Simulation summary

- α-cristobalite SiO$_2$(101) at a single-silanol coverage of 4.9 groups/nm², etch step (*O)SiF3 + HF(g) + NH3(g) → *OH + NH3(g) + SiF4(g) (HF breaking the last Si-O back bond, with NH3 as the proton's relay), 1.63 nm² supercell: HSE06-D3(BJ)//r2SCAN+rVV10 (remark: r2SCAN+rVV10 missed its lab check on barriers; a barrierless path may exist; a higher saddle may lie on the way; a lower path may exist; the saddle covers only a later part of the step) energy of the transition state with respect to the infinitely separated reactants -1.00 eV
- monoclinic HfO2 (P21/c), Ag on Hf's site, charge +1: r2SCAN (remark: such values missed their lab check) initial-state O 1s core-level shift ΔE$_B$ with respect to the perfect crystal for the atom at 3.4 Å from the defect centre 0.23 eV, initial-state O 1s core-level shift ΔE$_B$ with respect to the perfect crystal for the atom at 3.6 Å from the defect centre 0.22 eV, initial-state O 1s core-level shift ΔE$_B$ with respect to the perfect crystal for the atom at 4.3 Å from the defect centre 0.49 eV
- H/Si(100)-(2×1) with H-Si-Si-H dimers, etch step H2O2(g) → H2O (near the surface, with no covalent bond to it) + O (on the site's neighbour Si and a further Si), with the surface's Si-Si parted (the first reaction of H2O2 near the Si-Si back bond of (*Si)2(*SiH)SiH; biaxially strained by -2%), 1.14 nm² supercell: r2SCAN+rVV10 (remark: its k-points omit Γ, so the gap may be too wide) highest occupied level of the slab relative to the vacuum level before reaction -5.05 eV, slab conduction band minimum (CBM) including surface states, relative to vacuum, before reaction -3.39 eV
- cubic O$_3$Y$_2$, complex of Si on the Y site and Zr on the Y site ($\mathrm{Si_{Y}}$–$\mathrm{Zr_{Y}}$), charge state -2, Y site with 6 O neighbours at 2.25–2.33 Å and Y site with 6 O neighbours at 2.28 Å: r2SCAN QTAIM charge of a single Y atom 3.3 Å away from the defect centre 2.15 e, average Bader charge of 2 O atoms 3.4 Å from the defect center -1.44 e, QTAIM charge of a single Y atom 3.8 Å away from the defect centre 2.07 e, QTAIM charge of a single Y atom 4.1 Å away from the defect centre 2.20 e, QTAIM charge of a single O atom 4.4 Å away from the defect centre -1.45 e, QTAIM charge of a single Y atom 4.4 Å away from the defect centre 2.12 e
- H_i in the interfacial region of Al$_2$O$_3$ on Ge(001), 0.3 Å into the Ge from interface 2, the lower (001) face of Ge against Al2O3, bonded to 1 O at charge +1, bonded to 1 O at charge -1: HSE06 (remark: one site in one model) net spin moment, q = +1 0.00 Bohr magnetons, d$_{min}$ of the H atom (bond to O, q = +1) 0.965 angstrom, intrinsic atomic orbital (IAO) partial charge of H in charge state +1 0.41 e
- outward N diffusion at NiSi(010) (Ni/Si termination), lattice axes b < a < c, N coverage 10.4 nm⁻² (6 atoms per cell), most weakly bound adatom moved from its most stable site up to 2.15 Å deep to its most stable surface site, other adatoms remaining on the surface: RPBE + harmonic transition-state theory on rescaled rev-vdW-DF2 geometries and vibrations (remark: not checked against measurements; a host atom moved far off its site; metastable, as a structure with a displaced host atom lies lower; a lower route may have been missed; a lower minimum on the inner side makes the barrier from there higher; the saddle leads to a state with a displaced host atom) log₁₀(k/s⁻¹) at 200 °C 6.9, log₁₀(k/s⁻¹) at 300 °C 7.9, log₁₀(k/s⁻¹) at 400 °C 8.7
- a-In–Ga–Zn–O with cation ratio In:Ga:Zn = 1:1:4, Zn atom (bonded to 3 O; to 4 O without the defect; 3.82 Å from the defect) at interstitial H (charge -1; as a hydroxyl; nearest metals Zn at 2.5 Å, Zn at 2.5 Å, In at 2.7 Å, Zn at 2.7 Å and Zn at 2.8 Å): HSE06 on r2SCAN geometries (remark: such values missed their lab check; a learned potential made the glass; metals trap two of the electrons, and in HSE06 such forms are almost never as stable as charge +1; includes a lasting rearrangement of the glass) nuclear quadrupole coupling constant C_Q of ⁶⁷Zn 50.8 MHz
- GaN (0001) slab carrying 0.75 Cl per top Ga, ligand transfer Cl* + Hhfac → hfac* + HCl, which hands hfac to a top Ga atom (originally bonded to 3 N and 2 Cl), surface unit cell of 1.05 nm²: rev-vdW-DF2//r2SCAN+rVV10 (remark: not checked against measurements; the polar slab has an unscreened field) adsorption energy of the unreacted molecule (negative = exothermic) -0.40 eV, net reaction energy including product desorption, relative to the separated reactants, for the lowest-energy surface form found 0.64 eV
- Ga impurity at the Σ5 (310)[001] symmetric tilt grain boundary in face-centered cubic Al, solute on the Al site 3.0 Å away from the interface plane, boundary area of 1.01 nm² per solute atom: r2SCAN (remark: this method missed its lab check) dopant or impurity segregation energy, bulk Al substitutional site as zero (negative if trapped) -0.05 eV
- wurtzite AlN (P6$_3$mc), complex of S on the N site and a N vacancy ($\mathrm{S_{N}}$–$\mathrm{V_{N}}$), charge -1, spin 1/2, about C1 symmetry, nucleus: Al with 2 N at 1.97 to 2.00 Å, 1 S at 2.33 Å and 1 Al at 2.45 Å, 2.81 Å from the atom with the most spin: PBEsol on HSE06 geometries ²⁷Al quadrupolar coupling constant -8.04 MHz, atomic spin population (Voronoi partitioning) 0.175 electrons
- cubic Ir (Fm$\bar{3}$m), freestanding (110) thin film (t = 3.95 nm), thickness of 29 atomic planes: r2SCAN separation of atomic planes 1 and 2 from the top after relaxation 1.171 angstrom, separation of atomic planes 2 and 3 from the top after relaxation 1.439 angstrom, separation of atomic planes 3 and 4 from the top after relaxation 1.355 angstrom
- 4H-SiC (P63mc), Cl on C's site next to a vacancy of Si, on the hexagonal site of C and the quasi-cubic site of Si, net spin 2 μB at charge +1 and 1 μB at charge 0: r2SCAN (remark: the spin is unsure) ΔQ (+1/0) 0.76 amu^½ Å, maximum ionic displacement between the +1 and 0 charge states 0.05 angstrom
- monoclinic O$_2$Zr, Sn on the Zr site ($\mathrm{Sn_{Zr}}$), charge -1, spin 1/2, about C1 symmetry, nucleus: O with 3 Zr at 2.13 to 2.23 Å and 1 Sn at 2.34 Å, 2.34 Å from the atom with the most spin: PBEsol on HSE06 geometries (remark: this charge is never the stable one) ¹⁷O isotropic hyperfine coupling constant -38.6 MHz, ¹⁷O anisotropic hfi parameter (A∥ − a)/2 -6.17 MHz, oxygen-17 quadrupole coupling constant (QCC) -1.24 MHz, atomic spin population (Voronoi partitioning) 0.057 electrons
- the reaction CH3CNCH3* → CH3NCCH2* + H* on Al-terminated Ni2Al3(10-11): optB88-vdW//rev-vdW-DF2 (remark: the same calculation in rev-vdW-DF2 missed its lab check) activation barrier relative to the adsorbed reactant 1.18 eV
- zinc-blende AsGa (F$\bar{4}$3m), complex of Be on the Ga site and a Ga vacancy ($\mathrm{Be_{Ga}}$–$\mathrm{V_{Ga}}$), μ$_{tot}$(q = -2) = 2 μB, μ$_{tot}$(q = -3) = 1 μB: HSE06 (remark: the pair isn't bound at some charges; from an extrapolated curve; such barriers missed their lab check, and real ones can be far lower) ΔE$_b$ for electron capture, q = -2 (classical, from potential energy curves along the configuration coordinate) 0.20 eV
- diffusion of the pair of substitutional O and a vacancy on N sites along the Σ3 (112)[1-10] symmetric tilt grain boundary in rock-salt TiN: r2SCAN (remark: not checked against measurements) E$_{segr}$ vs the same defect in bulk TiN (<0 = bound) -1.15 eV
- Ti(N(CH3)2)2Cl adsorbed on Si/Ti-terminated C54-TiSi2(131) (axes a < b < c): RPBE//rev-vdW-DF2 (remark: the same calculation in rev-vdW-DF2 missed its lab check) formation energy referenced to solid Ti and gas-phase CH$_4$, NH$_3$, HCl and H$_2$ 0.50 eV
- hexagonal B$_2$Ta (P6/mmm), Mo on the Ta site ($\mathrm{Mo_{Ta}}$): PBEsol on r2SCAN geometries (remark: not checked against measurements) Mo impurity formation energy, referenced to bulk Mo and bulk Ta 1.19 eV
- a-In–Ga–Zn–O with cation ratio In:Ga:Zn = 1:4:1, O atom (bonded to 3 Ga; 3.95 Å from the defect) at an O vacancy (charge +2; the missing O was bonded to 2 Ga and 1 Zn; nearest metals Ga at 1.6 Å, Ga at 2.4 Å, Zn at 2.7 Å, Ga at 3.0 Å and Ga at 3.5 Å): r2SCAN (remark: such values missed their lab check; a learned potential made the glass; includes a lasting rearrangement of the glass) ¹⁷O QCC (C_Q) 5.87 MHz, EFG tensor asymmetry 0.20
- bare Pt(111) surface, C atom (in C2H5Al; bonded to 2 H, C and Al) of reacted AlEt3 (split into C2H5Al (on Pt) and 2 × C2H5 (on Pt)), adsorbate coverage of 0.94 per nm²: RPBE ΔSCF on r2SCAN+rVV10 geometries (remark: its lab check passed, but had no case like this; other products may be lower) E$_B$(C 1s) (E$_F$ = 0, calibrated to one experimental line) 283.43 eV
- extra H atom placed interstitially in amorphous In-Ga-Sn-Zn oxide with In:Ga:Sn:Zn = 2:1:1:2, q = -1, H attached to an O that binds Zn at 1.91 Å and 1.92 Å, with the second-nearest O 1.66 Å from H: r2SCAN (remark: a learned potential made the glass; this method's wavenumbers just missed their lab check) calculated harmonic O-H stretch frequency 3166 cm-1, O-H bond length 0.991 angstrom, Q$_B$(H) 0.61 e
- the reaction Si2H6* → 2 SiH3* on Si-terminated IrSi(011) (axes b < a < c) precovered with 5.1 F per nm², 1.57 nm² cell: harmonic transition-state theory on RPBE//rev-vdW-DF2 (remark: any barrier to entering the layer is left out; only an estimate, as no saddle converged; further bonds break past the saddle) log₁₀ of the reaction probability per gas-surface collision at 300 °C, without blocking by the layer -10.8
- amorphous GaZnO_x (Ga/Zn = 1/1), Ga atom (with a share of the trapped electrons; neighbours O at 1.86, 1.92 and 1.96 Å; nearest metal Zn at 2.44 Å; 3.38 Å from the defect) at interstitial H (charge -1; as a hydroxyl; nearest metals Zn at 2.2 Å, Zn at 2.3 Å, Ga at 2.4 Å, Ga at 2.5 Å and Zn at 2.6 Å): r2SCAN ΔSCF (remark: not checked against measurements; a learned potential made the glass; metals trap two of the electrons; includes a lasting rearrangement of the glass; without the cell's charged background, about 0.2 eV higher per unit of positive charge) Ga 2p core-level binding energy shift relative to the Ga average in the defect-free film -0.43 eV
- the gas-phase dissociation PCl2(hmds) → PCl2 + hmds, hmds: bis(trimethylsilyl)amido: ωB97M-V//ωB97X-D3(BJ) (remark: not checked against measurements) BDE at 0 K 3.72 eV
- isolated Mn adatom on Rh(111): r2SCAN+rVV10 (remark: this method missed its lab check on barriers; the slab's magnetism may be an artefact) E$_d$ (hopping, easiest direction) 0.113 eV
- corundum-type Ga$_2$O$_3$, W on the Ga site ($\mathrm{W_{Ga}}$), direction-averaged, q = +3, n$_{def}$ = 1e20 cm⁻³, carrier-phonon scattering not included: HSE06 (partly with r2SCAN force constants) + T-matrix and Boltzmann transport (remark: the same calculation in r2SCAN missed its lab check on dopants that give free carriers; the defect's scattering is probably a little low) lattice thermal conductivity κ$_L$ at 300 K including only the force-constant perturbation of the defect 12.4 W/mK
- ZrSiO4 (I41/amd), N on O's site next to N on O's site, charge +1, spin 1/2, about C1 symmetry, nucleus: Zr with 7 O at 2.10 to 2.29 Å and 1 N at 2.43 Å, 3.3 Å from the atom with the most spin: DD-PBE0 on HSE06 geometries (remark: a lower, rearranged state exists) e²qQ/h (⁹¹Zr) -30.1 MHz, atomic spin population (Voronoi partitioning) 0.030 electrons
- NiAl (Pm-3m), adsorbed atomic O on the (110) surface, unreconstructed, with the step along [1-11], on the vicinal (5 4 -1) surface with terraces 10.5 Å wide, one O per 9.9 Å of step, with O in the terrace's middle, bonded to 2 Al of the terrace and 1 Ni of the terrace: RPBE on rescaled PBEsol geometries (remark: not checked against measurements) E − E(most stable terrace site) 0.03 eV
- amorphous In-Ga oxide (In:Ga = 1:2), Ga atom (bonded to 4 O; 2.33 Å from the defect) at interstitial H (charge -1; as H on metal; nearest metals In at 1.8 Å, Ga at 2.3 Å, Ga at 2.5 Å, In at 3.0 Å and In at 3.1 Å): HSE06 on r2SCAN geometries (remark: such values missed their lab check; a learned potential made the glass; usually not the lowest form at this charge) ⁷¹Ga NMR quadrupolar coupling parameter C_Q 15.0 MHz
- gas-phase dissociative ionization e⁻ + SbCl3(OMe2) → SbCl2(OMe2) + Cl⁺ + 2 e⁻: CCSD(T)//ωB97X-D3(BJ) (remark: not checked against measurements) reaction threshold energy from thermochemistry at 0 K 16.33 eV
- tetragonal CNTi$_2$ (I4$_1$/amd), one Cl atom captured by the Ti monovacancy, Cl site with 5 Ti, 4 C, 5 N neighbours, displaced host C atoms: r2SCAN+rVV10 on rescaled r2SCAN geometries (remark: not checked against measurements; the lowest interstitial has a host atom off its site, which may take a high barrier to reach; in the undisturbed crystal it would dissolve less, bind to vacancies much more strongly and perhaps move faster; the small cell strains the interstitial, raising its energy) interstitial Cl–vacancy binding energy without zero-point correction (positive = attractive) 5.74 eV, trapping energy of interstitial chlorine at the vacancy (positive if trapping is favourable, including r2SCAN zero-point energy) 5.74 eV
- a-In–Ga–Zn–O with cation ratio In:Ga:Zn = 1:2:1, O atom (bonded to 2 Ga and 1 Zn; 3.44 Å from the defect) at an O vacancy holding one H (charge -1; as H on metal; the missing O was bonded to 2 In and 1 Ga; nearest metals Zn at 1.6 Å, Ga at 1.7 Å, In at 2.3 Å, In at 2.5 Å and In at 3.7 Å): r2SCAN (remark: not checked against measurements; a learned potential made the glass; metals trap two of the electrons, and in HSE06 such forms are almost never as stable as charge +1; without the cell's charged background, about 0.2 eV higher per unit of positive charge; with the core hole its sign may differ) initial-state contribution to the O 1s binding energy shift from the average over O atoms in the defect-free film 0.13 eV, O 1s binding energy shift in the initial-state approximation, relative to the same atom without the defect -0.09 eV